DFT results

clean tungsten (110) versus OH-terminated amorphous SiO2 (4.1 OH/nm²), initial uptake of methoxo(methyl)bis(methylcyclopentadienyl)hafnium with no inhibitor, precursor at 10 Pa
functional: transition-state theory on optB88-vdW//r2SCAN+rVV10 (no better than guessing on published processes)
remark: r2SCAN+rVV10 missed its lab check on sticking probabilities; first steps on ideal surfaces, not a film's selectivity; one patch of a glass that a learned potential made; the reference surface relaxed to a lower form; the slab has a lower form; this approach missed its lab check on selectivity; uptake on W(110) may be too high
log10 of the uptake rate on W(110) over that on SiO2 (150 °C): 0.0
log10 of the uptake rate on W(110) over that on SiO2 (250 °C): 0.0
log10 of the uptake rate on W(110) over that on SiO2 (350 °C): 0.1